Simulation summary

LuTi2Al2Ga2 (No. 44) was studied in OFR2, where its near-Fermi-level density of states (DOS, window half-width ≈ 0.4 eV) equals 0.804 states/eV per atom and its LuTi2Ga4–LuTi2Al4 mixing energy (I4/mmm endmembers as reference) equals -0.304 meV/atom.